At the r2SCAN ΔSCF on r2SCAN+rVV10 geometries level, a surface In atom (bonded to 3 As, and to C of the adsorbate; 0.1 Å below the adsorbate-free surface's top heavy atom) beside the adsorbed product of the step InMe3 → InMe2* + Me* on bare, unpassivated (110) InAs (coverage = 0.64/nm2) (remark: its lab check passed, but had no case like this; the product may have lower forms) shows a core-level In 3d5/2 binding-energy shift (relative to the substrate's own line) of -0.34 eV, an initial-state part of the In 3d5/2 shift (relative to the substrate's own line) of -0.58 eV and a final-state (screening) part of the In 3d5/2 shift (relative to the substrate's own line) of 0.24 eV.
At the HSE06 ΔSCF on r2SCAN+rVV10 geometries level, a surface In atom (bonded to 4 O, and to Cl of the adsorbate; 0.8 Å below the adsorbate-free surface's top heavy atom) beside reacted TiCl4 (split into Cl3Ti (on In and O) and Cl (on In)) on pristine bixbyite-type In2O3(111) (coverage = 0.56/nm2) (remark: its lab check passed, but had no case like this; other products may be lower) shows a core-level In 3d5/2 binding-energy shift (relative to the substrate's own line) of 0.24 eV.
According to HSE06 ΔSCF on r2SCAN+rVV10 geometries, a surface In atom (bonded to 4 O, and to O of the adsorbate; 0.7 Å below the adsorbate-free surface's top heavy atom) beside the adsorbed product of the step O-In(acac)2* + H2O → O-In(OH)(acac)* + Hacac (earlier: In(acac)3 binds at O-H and loses acac as Hacac) on a-InGaZnO4 with OH coverage of 6.9 nm⁻² (coverage = 0.86/nm2) (remark: its lab check passed, but had no case like this; one small patch, and a learned potential made the glass; the surface is metastable, as it has a lower form; the product may have lower forms) has a core-level In 3d5/2 binding-energy shift (relative to the substrate's own line) of 0.05 eV.
At the PBEsol ΔSCF on r2SCAN+rVV10 geometries level, an In atom (in C2H6In; bonded to 2 C, and to 2 S of the surface) of the adsorbed product of the step S-H* + InMe3 → S-InMe2* + CH4 on zinc-blende ZnS(110) with one H2S per top-layer Zn, one third dissociated to SH + H (coverage = 0.82/nm2) (remark: not checked against measurements; the surface is metastable, as it has a lower form; the product may have lower forms) shows a core-level In 3d5/2 binding-energy shift (relative to In bonded to 3 C in gaseous InMe3) of -1.15 eV.